DFT results

r²SCAN molecular dynamics gives the recoil ejection of MgF3 from the surface of fluorinated MgO(111), with 13.1 bridging F per nm² (19.11 eV outward normal kick, whole MgF$_3$ moiety with shared ligands, anchored by 3 Mg-O and 6 F-Mg bonds, Mg 0.96 Å below the highest atom, 0.91 nm² cell, 0 K, 1 trajectory) a net rise of the MgF$_3$ over the first 8.02 fs of 0.530 angstrom, a net rise of the MgF$_3$ over the first 16.02 fs of 1.00 angstrom, a net rise of the MgF$_3$ over the first 25.92 fs of 1.52 angstrom, a net rise of the MgF$_3$ over the first 36.05 fs of 2.00 angstrom, a net rise of the MgF$_3$ over the first 47.77 fs of 2.51 angstrom and a net rise of the MgF$_3$ over the first 61.13 fs of 3.04 angstrom.